Simulation summary

* ZrCl$_2$ in P-1: r2SCAN+rVV10 bulk modulus 33 GPa
* Ag$_2$HfF$_6$ in C2/c: r2SCAN shifted to the HSE06 gap refractive index at long wavelengths 1.67, electronic permittivity 2.78, refractive index at 589 nm 1.68, birefringence at long wavelengths 0.023, birefringence at 589 nm 0.025, Abbe number 61
* Ho$_3$Os in Pnma: DFT-r2SCAN (remark: metallic, and in good metals electrons carry most of the heat) bulk over shear modulus 2.17, longitudinal sound speed 3.23 km/s, transverse sound speed 1.72 km/s, mean sound speed 1.93 km/s, Debye temperature 194 K, minimum lattice thermal conductivity 0.43 W/(m K)
* Sc6IrSe2 in P-62m: DFT-r2SCAN resistivity times mean free path along worst axis 39.3 ×10⁻¹⁶ Ω m²
* Ni$_7$Ir in Fm-3m: DFT-r2SCAN field gradient Vzz (Ir) 0.00 ×10²¹ V/m²
* USnSe$_3$ in P2$_1$/m: DFT-HSE06 calculated least direct gap 1.17 eV
* BiFe2PaO8 in I-4m2: r2SCAN+U magnetisation 0.001 T, spin polarisation at Fermi level 88 %
* Sc$_6$AuAl$_3$ in P2$_1$/m: DFT-r2SCAN mean Bader basin volume (Sc) 13.4 Å³, mean Bader basin volume (Au) 34.8 Å³, mean Bader basin volume (Al) 30.2 Å³